DFT results

DFT (r2SCAN) run on orthorhombic Ca4CN4 [Pnma, No. 62], 300 K finished: median lifetime of phonons carrying heat along the worst-conducting direction = 6.2 ps
r2SCAN with HSE06 band edges run on tetragonal Sr3BN3 [P4/mmm, No. 123], boron self-interstitial, in the growth regime where the defect forms most readily (remark: further charges may be stable) finished: defect formation energy ΔHD,q (q = +3, EF = EV) = -0.84 eV, defect formation energy ΔHD,q (q = +2, EF = EV) = 0.37 eV, defect formation energy ΔHD,q (q = +1, EF = EV) = 1.65 eV, defect formation energy ΔHD,q (q = 0, EF = EV) = 2.97 eV